Calculated properties

TiZnCu2Te4 (P3_1) (temperature: 300) was studied in Boltzmann equation in r2SCAN, where its average lattice thermal conductivity at 300 K from the Boltzmann transport equation with r2SCAN equals 4.34 W/m·K, its minimum over directions of the lattice thermal conductivity κl at 300 K from r2SCAN Boltzmann transport equals 4.29 W/m·K, its ratio of κL in the most conductive direction to that in the least conductive at 300 K (Boltzmann transport, r²SCAN) equals 1.02, its average relative linewidth ⟨Γ/ω⟩ at 300 K from the r2SCAN phonon Boltzmann equation equals 1.07 % and its ratio of coherence conductivity κc to total lattice thermal conductivity κL at 300 K (BTE with the r2SCAN functional) equals 2.58 %.
Within Boltzmann equation in r2SCAN, Ba2ZnN2 (I4/mmm) (temperature: 300) is found to have an average lattice thermal conductivity at 300 K from the Boltzmann transport equation with r2SCAN of 2.78 W/m·K, a minimum over directions of the lattice thermal conductivity κl at 300 K from r2SCAN Boltzmann transport of 2.56 W/m·K, a ratio of κL in the most conductive direction to that in the least conductive at 300 K (Boltzmann transport, r²SCAN) of 1.26, an average relative linewidth ⟨Γ/ω⟩ at 300 K from the r2SCAN phonon Boltzmann equation of 4.39 % and a ratio of coherence conductivity κc to total lattice thermal conductivity κL at 300 K (BTE with the r2SCAN functional) of 6.70 %.
Within Boltzmann equation in r2SCAN, LaLuB2O6 (P-1) (temperature: 300) is found to have an average lattice thermal conductivity at 300 K from the Boltzmann transport equation with r2SCAN of 1.07 W/m·K, a minimum over directions of the lattice thermal conductivity κl at 300 K from r2SCAN Boltzmann transport of 0.85 W/m·K, a ratio of κL in the most conductive direction to that in the least conductive at 300 K (Boltzmann transport, r²SCAN) of 1.44, a mean relative phonon linewidth at 300 K (r2SCAN) of 6.8 % and a ratio of coherence conductivity κc to total lattice thermal conductivity κL at 300 K (BTE with the r2SCAN functional) of 54.96 %.
Within Boltzmann equation in r2SCAN, Sn2InAuZn2Te8 (P-4) (temperature: 300) is found to have an average lattice thermal conductivity at 300 K from the Boltzmann transport equation with r2SCAN of 0.83 W/m·K, a minimum over directions of the lattice thermal conductivity κl at 300 K from r2SCAN Boltzmann transport of 0.73 W/m·K, a ratio of κL in the most conductive direction to that in the least conductive at 300 K (Boltzmann transport, r²SCAN) of 1.21, an average relative linewidth ⟨Γ/ω⟩ at 300 K from the r2SCAN phonon Boltzmann equation of 2.44 % and a ratio of coherence conductivity κc to total lattice thermal conductivity κL at 300 K (BTE with the r2SCAN functional) of 9.35 %.
Within Boltzmann equation in r2SCAN+rVV10, LaPb4KSe6 (I4_1/amd) (temperature: 300) is found to have an average lattice thermal conductivity at 300 K from the Boltzmann transport equation with r2SCAN of 1.30 W/m·K, a minimum over directions of the lattice thermal conductivity κl at 300 K from r2SCAN Boltzmann transport of 0.97 W/m·K, a ratio of κL in the most conductive direction to that in the least conductive at 300 K (Boltzmann transport, r²SCAN) of 1.52 and an average relative linewidth ⟨Γ/ω⟩ at 300 K from the r2SCAN phonon Boltzmann equation of 7.36 %.
Cd2MgAs2 (P4_2/nmc) (temperature: 300) was studied in Boltzmann equation in r2SCAN+rVV10, where its average lattice thermal conductivity at 300 K from the Boltzmann transport equation with r2SCAN equals 1.12 W/m·K, its minimum over directions of the lattice thermal conductivity κl at 300 K from r2SCAN Boltzmann transport equals 1.12 W/m·K, its ratio of κL in the most conductive direction to that in the least conductive at 300 K (Boltzmann transport, r²SCAN) equals 1.01, its mean phonon Γ/ω (r2SCAN+vdW, 300 K) equals 3.5 % and its wave-like tunneling fraction of the lattice thermal conductivity at 300 K from r2SCAN with van der Waals corrections equals 21 %.
In4Ga4GeSiTe8 (P-4) (temperature: 300) was studied in Boltzmann equation in r2SCAN+rVV10, where its average lattice thermal conductivity at 300 K from the Boltzmann transport equation with r2SCAN equals 3.38 W/m·K, its minimum over directions of the lattice thermal conductivity κl at 300 K from r2SCAN Boltzmann transport equals 3.17 W/m·K, its ratio of κL in the most conductive direction to that in the least conductive at 300 K (Boltzmann transport, r²SCAN) equals 1.10, its average relative linewidth ⟨Γ/ω⟩ at 300 K from the r2SCAN phonon Boltzmann equation equals 1.00 % and its ratio of coherence conductivity κc to total lattice thermal conductivity κL at 300 K (BTE with the r2SCAN functional) equals 2.00 %.
ZnAs2Cl2 (R-3m) (temperature: 300) was studied in Boltzmann equation in r2SCAN+D4, where its average lattice thermal conductivity at 300 K from the Boltzmann transport equation with r2SCAN equals 5.79 W/m·K, its minimum over directions of the lattice thermal conductivity κl at 300 K from r2SCAN Boltzmann transport equals 0.37 W/m·K, its ratio of κL in the most conductive direction to that in the least conductive at 300 K (Boltzmann transport, r²SCAN) equals 23.06, its average relative linewidth ⟨Γ/ω⟩ at 300 K from the r2SCAN phonon Boltzmann equation equals 6.10 % and its ratio of coherence conductivity κc to total lattice thermal conductivity κL at 300 K (BTE with the r2SCAN functional) equals 3.00 %.